First-principles data

SiOCH, modeled as methylated amorphous SiO2 with 2.8 Si-CH3 and 1.4 OH per nm², reaction BuCHCH2 → C6H12(CH3)* (in which the surface's Si-C bond parts, with what it took from the surface in brackets; BuCHCH2 = 1-hexene), 10 Pa gas pressure, 1.45 nm² cell by transition-state theory on HSE06-D3(BJ)//r2SCAN+rVV10 (remark: r2SCAN+rVV10 missed its lab check on sticking probabilities; one patch of a glass that a learned potential made; the slab may have a lower form; with estimated vibrations) -> log10 of the rate constant of the reaction from the adsorbed state in s⁻¹ (250 °C) -23.8
amorphous Ta2O5 film surface with an areal OH density of 4.7/nm², reaction BuPO3H2 → O2P(OH)Bu* + H* (by O-H scission; BuPO3H2 = butylphosphonic acid), 10 Pa gas pressure, 1.27 nm² cell by transition-state theory on HSE06-D3(BJ)//r2SCAN+rVV10 (remark: r2SCAN+rVV10 missed its lab check on sticking probabilities; one patch of a glass that a learned potential made; the slab has a lower form; with estimated vibrations) -> log10 of the rate constant of the reaction from the adsorbed state in s⁻¹ (250 °C) 11.0
clean Mo(110) surface, reaction [C5H7O2]* + Ru(EtCp)2 → EtCp* + [C5H7O2]Ru(EtCp)* (Ru(EtCp)2 = bis(ethylcyclopentadienyl)ruthenium) at a full inhibitor layer of acetylacetone (enol) (bound by Hacac → C5H7O2* + ½ H2; 3.3 per nm²), 10 Pa gas pressure, 1.54 nm² cell by transition-state theory on rev-vdW-DF2//r2SCAN+rVV10 (remark: not checked against measurements; from a constrained structure, not a true saddle; with estimated vibrations) -> log10 of the rate constant of the reaction from the adsorbed state in s⁻¹ (250 °C) -37.9
amorphous Si3N4 with 4.3 NH2 and 4.3 NH per nm², reaction Ru(tmm)(CO)3 → Ru(tmm)(CO)2* + CO (Ru(tmm)(CO)3 = tricarbonyl(trimethylenemethane)ruthenium) at a full inhibitor layer of 1,2,4-triazole (bound by triazole + NH2* → C2H2N3* + NH3; 3.4 per nm²), less one molecule per cell,, 1.16 nm² cell, gas at 10 Pa by transition-state theory on HSE06-D3(BJ)//r2SCAN+rVV10 (remark: not checked against measurements; its edge-sharing tetrahedra may be unusually reactive; one patch of a glass that a learned potential made; the slab has a lower form; with estimated vibrations) -> log10 of the rate constant of the reaction from the adsorbed state in s⁻¹ (250 °C) -5.8
amorphous HfO2 with 6.7 OH per nm², reaction O-H* + HfCp2Me2 → O-Hf(C5H5)2Me* + CH4 (HfCp2Me2 = bis(cyclopentadienyl)dimethylhafnium) at a full inhibitor layer of butanethiol (bound by BuSH + OH* → C4H9S* + H2O; 3.3 per nm²), 1.19 nm² cell, gas at 10 Pa by transition-state theory on ωB97M-V//r2SCAN+rVV10 (remark: not checked against measurements; a spectator ligand has slipped on or left its metal; a surface atom is drawn up, over an unknown barrier; an unconfirmed saddle; one patch of a glass that a learned potential made; with estimated vibrations) -> log10 of the rate constant of the reaction from the adsorbed state in s⁻¹ (250 °C) -14.2
clean Cu(111) surface, reaction Ru(tmm)(CO)3 → Ru(tmm)(CO)2* + CO* (Ru(tmm)(CO)3 = tricarbonyl(trimethylenemethane)ruthenium) at a full inhibitor layer of 1-octanethiol (bound by OctSH → C8H17S* + ½ H2; 6.1 per nm²), less one molecule per cell,, 10 Pa gas pressure, 1.48 nm² cell by transition-state theory on rev-vdW-DF2//r2SCAN+rVV10 (remark: not checked against measurements; a higher saddle may lie on the way; an unconfirmed saddle; the inhibitors move aside, over an unknown barrier; with estimated vibrations) -> log10 of the rate constant of the reaction from the adsorbed state in s⁻¹ (250 °C) -19.2
amorphous Al2O3 film surface with an areal OH density of 7.2/nm², reaction [C5H7O2]* + Mo(NMe2)4 → NMe2* + [C5H7O2]Mo(NMe2)3* (Mo(NMe2)4 = tetrakis(dimethylamido)molybdenum) at a full inhibitor layer of acetylacetone (enol) (bound by Hacac + OH* → C5H7O2* + H2O; 3.6 per nm²), less one molecule per cell,, 10 Pa gas pressure, 1.11 nm² cell by transition-state theory on HSE06-D3(BJ)//r2SCAN+rVV10 (remark: not checked against measurements; a higher saddle may lie on the way; an unconfirmed saddle; one patch of a glass that a learned potential made; the slab has a lower form; with estimated vibrations) -> log10 of the rate constant of the reaction from the adsorbed state in s⁻¹ (250 °C) -17.9
a-Si2N2O with NH2, OH and NH surface densities of 1.7, 3.4 and 3.4 nm⁻², reaction N-H* + SiH3Me → N-SiH2Me* + H2 (SiH3Me = methylsilane), 10 Pa gas pressure, 1.18 nm² cell by transition-state theory on rev-vdW-DF2//r2SCAN+rVV10 (remark: this method missed its lab check on sticking probabilities; its edge-sharing tetrahedra may be unusually reactive; one patch of a glass that a learned potential made; the slab has a lower form; with estimated vibrations) -> log10 of the rate constant of the reaction from the adsorbed state in s⁻¹ (250 °C) -2.3
amorphous WO3 with 4.1 OH per nm² (a model of tungsten's native oxide), reaction [C2H3O2]* + HfCl4 → Cl* + [C2H3O2]HfCl3 at a full inhibitor layer of acetic acid (bound by AcOH + OH* → C2H3O2* + H2O; 3.4 per nm²), less one molecule per cell,, 1.46 nm² cell, gas at 10 Pa by transition-state theory on optB88-vdW//r2SCAN+rVV10 (remark: not checked against measurements; a structure isn't fully relaxed; from a constrained structure, not a true saddle; one patch of a glass that a learned potential made; with estimated vibrations) -> log10 of the rate constant of the reaction from the adsorbed state in s⁻¹ (250 °C) 0.9
Cu2O(100) slab with 5.6 bridge-bonded OH per nm² (native Cu oxide model), reaction MoOCl4 → MoOCl3* + Cl*, 10 Pa gas pressure, 1.43 nm² cell by transition-state theory on HSE06-D3(BJ)//r2SCAN+rVV10 (remark: r2SCAN+rVV10 missed its lab check on sticking probabilities; a spin crossing wasn't calculated; an electron probably moves on adsorption; its electronic state is in doubt) -> log10 of the rate constant of the reaction from the adsorbed state in s⁻¹ (250 °C) 6.4
bare TiN(100), reaction Mo(cht)(CO)3 → Mo(cht)(CO)2* + CO* (Mo(cht)(CO)3 = tricarbonyl(cycloheptatriene)molybdenum) at a full inhibitor layer of butanethiol (bound by BuSH → C4H9S* + ½ H2; 5.6 per nm²), 1.78 nm² cell, gas at 10 Pa by transition-state theory on optB88-vdW//r2SCAN+rVV10 (remark: not checked against measurements; from a constrained structure, not a true saddle; its electronic state is in doubt; the reference layer relaxed to a lower form; with estimated vibrations) -> log10 of the rate constant of the reaction from the adsorbed state in s⁻¹ (250 °C) -56.0
hydroxylated monoclinic ZrO2(-111) facet bearing 4.5 bridging OH groups per square nanometer, reaction [C2H5O]* + HfCl4 → Cl* + [C2H5O]HfCl3* at a full inhibitor layer of ethanol (bound by EtOH + OH* → C2H5O* + H2O; 4.5 per nm²), 10 Pa gas pressure, 1.33 nm² cell by transition-state theory on rev-vdW-DF2//r2SCAN+rVV10 (remark: not checked against measurements; from a constrained structure, not a true saddle; with estimated vibrations) -> log10 of the rate constant of the reaction from the adsorbed state in s⁻¹ (250 °C) 11.0, log10 of the reaction probability per collision (250 °C) -3.3
a-MoO3 with 4.1 OH/nm² (Mo native oxide model), reaction O-H* + Hf(NMe2)4 → O-Hf(NMe2)3* + HNMe2 (Hf(NMe2)4 = tetrakis(dimethylamido)hafnium) at a full inhibitor layer of ethanol (bound by EtOH + OH* → C2H5O* + H2O; 3.4 per nm²), 10 Pa gas pressure, 1.46 nm² cell by transition-state theory on optB88-vdW//r2SCAN+rVV10 (remark: not checked against measurements; from a constrained structure, not a true saddle; its electronic state is in doubt; may be too low, as electrons probably enter the slab's coarsely sampled conduction band; one patch of a glass that a learned potential made; with estimated vibrations) -> log10 of the rate constant of the reaction from the adsorbed state in s⁻¹ (250 °C) 7.5
TiO2 (amorphous, 4.1 OH/nm²) with the adsorbate from O-H* + Ru(PhEt)(Et-chd) → O-Ru(PhEt)(Et-chd·H)*, reaction Ru(PhEt)(Et-chd·H)* + H2 → RuH(PhEt)(Et-chd·H)* + H* (with that H on an atom that held the fragment), 10 Pa gas pressure, 1.46 nm² cell by transition-state theory on HSE06-D3(BJ)//r2SCAN+rVV10 (remark: not checked against measurements; a lower path may exist; one patch of a glass that a learned potential made; the precursor's own reaction is doubtful; with estimated vibrations) -> log10 of the rate constant of the reaction from the adsorbed state in s⁻¹ (250 °C) 0.4
clean W(110) surface, reaction Si2Cl6 → Si(SiCl3)Cl2* + Cl* at a full inhibitor layer of butanethiol (bound by BuSH → C4H9* + S* + ½ H2; 2.7 per nm²), 10 Pa gas pressure, 1.48 nm² cell by transition-state theory on rev-vdW-DF2//r2SCAN+rVV10 (remark: not checked against measurements; from a constrained structure, not a true saddle; the true top may be higher; with estimated vibrations) -> log10 of the rate constant of the reaction from the adsorbed state in s⁻¹ (400 °C) 8.4
bare Ru(0001), reaction HfCl4 → HfCl3* + Cl* at a full inhibitor layer of acetic acid (bound by AcOH → C2H3O2* + ½ H2; 7.6 per nm²), less one molecule per cell,, 1.57 nm² cell, gas at 10 Pa by transition-state theory on rev-vdW-DF2//r2SCAN+rVV10 (remark: not checked against measurements; the inhibitors move aside, over an unknown barrier; with estimated vibrations) -> log10 of the rate constant of the reaction from the adsorbed state in s⁻¹ (250 °C) 4.9